Computed values

Q: What does rMS-RPBEl give for W2VSnTe8 (P3m1)?
A: The magnetization M is 0.11 μB/atom.

Q: What does MS2 give for Pb2SnHgS4 (P2/m)?
A: The DOS near EF (about ±0.2 eV) is 0.096 states/eV per atom.

Task: estimate the EAM (force field) result for TiMoCo6 (P4/mmm) (P4/mmm order with 67% unlike pairs).
Answer: total energy with respect to the Fm-3m-ordered phase 5.560 meV atom⁻¹

Q: What does HSE03 give for Mn6NiBi2 (P-62m) (-3% equibiaxial strain in (10-10))?
A: The volume is 19.5 Å³ per atom.

Q: What does r²SCAN give for 6H-Ba4Ta2O9 (P6_3/m) (remark: without LO-TO splitting)?
A: The top zone-centre optical mode is 804 cm⁻¹.

Task: estimate the PBEsol result for BaTiAs2O8 (P-3).
Answer: volume 14.4 Å³ per atom

Q: What does MACE-MPA-0 (machine-learned potential) give for CuPO3 (P4_2/mnm) (remark: without LO-TO splitting)?
A: The top zone-centre optical mode is 1117 cm⁻¹.

Task: estimate the optPBE-vdW result for PdCu2Sn4 (C2/m).
Answer: DOS near EF (about ±0.2 eV) 0.355 states/eV per atom

Task: estimate the HSE06 result for IrNiCu2 (C2/m) (-1% biaxial strain in the (100) plane).
Answer: DOS near EF (about ±0.2 eV) 0.337 states/eV per atom, average vF 6.240 10⁵ m/s, energy difference ΔE with respect to the unstrained lattice 3.838 meV atom⁻¹ and ⟨σ∥⟩ (tension positive) -5.077 GPa

Task: estimate the r2SCAN+rVV10 result for C22H14N2 (P2_1/c) (remark: doubtful).
Answer: direction-averaged hole mass mh (harmonic mean) 2.600 m0

Task: estimate the r²SCAN result for Li2CdSiS2Te2 (C2).
Answer: Debye temperature from elastic constants 232.6 K

Q: What does PET-OMat-S+D3(BJ) (machine-learned potential) give for InGaPSb (P222_1)?
A: The volume is 27.1 Å³ per atom.